Computed values

1. VS2 (space group No. 164): PBE+D3(BJ) average Fermi velocity 3.403 10⁵ m/s